{"compound": "AgAuPtZn", "space_group": "P4mm, tetragonal", "system": "point defect Mn_Pt, substituted fraction x = 1/8", "method": "DFT-HSE06", "substitution energy E_sub [eV]": 0.19}
{"compound": "(100)-oriented Cl2F2Fr2Hg surface", "space_group": "I4/mmm, tetragonal", "system": "9.9-Å-thick slab", "method": "DFT-HSE06", "average distance from each atom to its closest neighbor [Å]": 2.578, "film thickness (nucleus to nucleus) [Å]": 7.629, "shortest interatomic distance [Å]": 2.347}
{"compound": "(10-10)-oriented GaHf6P2 surface", "space_group": "P-62m, hexagonal", "system": "18.5-Å-thick slab", "method": "SOGGA", "remark": "doubtful: it includes the strain energy of another functional's geometry", "γ_surf [J/m2]": 2.14}
{"compound": "TiMo3Ge7Si", "space_group": "Pm", "system": "neutral Ge vacancy (next to 2 Ge, 2 Mo and 2 Ti), 24-atom cell", "method": "DFT (LDA)", "DOS within ~0.4 eV of EF [states/eV per atom]": 0.522}
{"compound": "WTiSiGe3", "space_group": "C2", "system": "(100) surface, 10.5 Å film", "method": "DFT-r2SCAN", "DOS within ~0.2 eV of EF [states/eV per atom]": 0.456}
{"compound": "Ba4S3Se5V2", "space_group": "P1, triclinic", "method": "DFT-r2SCAN", "DOS within ~0.4 eV of EF [states/eV per atom]": 0.269, "spin polarisation of the electronic states near the Fermi level [%]": 99.55, "largest on-site spin moment [μB]": 1.046, "ΔH_mix relative to Ba2VS4 (P21/m) and Ba2VSe4 (P21/m) [meV per atom]": -9.359}
{"compound": "Y4NbN5", "space_group": "I4", "system": "(110) surface, 15.8 Å film", "method": "DFT (LDA)", "calculated band gap [eV]": 0.00}
{"compound": "ScAl2N3", "space_group": "P3m1", "system": "neutral N vacancy (site 4 of 6), 48-atom cell, from the pure elements", "method": "DFT-HSE06", "remark": "doubtful: it includes the strain energy of another functional's geometry", "formation enthalpy [eV]": 5.10}
{"compound": "Nb2Ru6TaTi3", "space_group": "P-3m1, trigonal", "method": "DFT-PBEsol", "average volume per atom [Å^3/atom]": 14.8}
{"compound": "(010)-oriented N2STi2 surface", "space_group": "Cmc2_1, orthorhombic", "system": "11.8-Å-thick slab", "method": "PET-MAD-S 1.6 (machine-learned potential)", "γ_surf [J/m2]": 1.27}
{"compound": "ZrRu2Si2", "space_group": "I4/mmm", "system": "(100) surface, 6.1 Å film", "method": "DFT-r2SCAN", "γ_surf [J/m2]": 2.53}
{"compound": "(100)-oriented Nb4RhTi4 surface", "space_group": "I4/mmm, tetragonal", "system": "9.6-Å-thick slab", "method": "rev-vdW-DF2", "DOS within ~0.2 eV of EF [states/eV per atom]": 1.211}
{"compound": "(100)-oriented Co3Ni surface", "space_group": "Pmmn, orthorhombic", "system": "11.9-Å-thick slab", "method": "DFT (LDA)", "magnetization M [μ_B/atom]": 1.38}
{"compound": "CaO8Ti2W", "space_group": "C2/m, monoclinic", "method": "HISS", "remark": "doubtful", "electron effective mass m* [m₀]": 1.18}
{"compound": "CrHfN4Zr2", "space_group": "I-4m2, tetragonal", "system": "point defect V_Hf^0, supercell size: 32 atoms", "method": "DFT-HSE06", "DOS within ~0.4 eV of EF [states/eV per atom]": 0.206, "spin polarisation of the electronic states near the Fermi level [%]": 15.58, "largest on-site spin moment [μB]": 3.053}
{"compound": "Cr2HfN5Ti2", "space_group": "R3m, rhombohedral", "system": "point defect Sn_Ti (site 1 of 2), substituted fraction x = 1/8", "method": "PET-OMat-S (machine-learned potential)", "substitution energy E_sub [eV]": 6.85}
{"compound": "F6IrK2", "space_group": "P-3m1, trigonal", "system": "point defect Sr_K, substituted fraction x = 1/6", "method": "DFT-HSE06", "calculated largest gap near EF [eV]": 3.112, "calculated ε(lowest unoccupied) − ε(highest occupied) [eV]": 0.000, "total spin moment per cell [μB]": 2, "largest on-site spin moment [μB]": 0.522}
{"compound": "Co5Se8", "space_group": "F-43m, cubic", "method": "DFT-HSE06", "calculated band gap [eV]": 0.00}
{"compound": "Pt6Ge3Si", "space_group": "Amm2", "system": "(010) surface, 5.2 Å film", "method": "DFT-PBEsol", "DOS within ~0.2 eV of EF [states/eV per atom]": 0.388}
{"compound": "Heusler NbCo2Al", "space_group": "Fm-3m", "system": "Sn substituting for Nb, 1 in 8", "method": "DFT-r2SCAN", "DOS within ~0.4 eV of EF [states/eV per atom]": 0.251, "spin polarisation of the electronic states near the Fermi level [%]": 89.67, "total spin moment per cell [μB]": 15, "largest on-site spin moment [μB]": 1.216}
{"compound": "Co2NiRh", "space_group": "P4mm, tetragonal", "method": "DFT-PBEsol", "average volume per atom [Å^3/atom]": 11.3}
{"compound": "4H(a)-Se2Ta", "system": "2D sheet, number of layers: 4", "method": "GAM", "calculated band gap [eV]": 0.00, "observed": "bulk Se2Ta (phase not stated): band gap 0 eV (a metal, no gap)"}
{"compound": "MnAg3S4", "space_group": "I-42m", "system": "(100) surface, 8.4 Å film", "method": "DFT-r2SCAN", "DOS within ~0.2 eV of EF [states/eV per atom]": 0.364, "spin polarisation of the electronic states near the Fermi level [%]": 83.06, "largest on-site spin moment [μB]": 3.275}
{"compound": "CoCuFeGeSn", "space_group": "Pmma, orthorhombic", "method": "vdW-DF2", "calculated band gap [eV]": 0.00}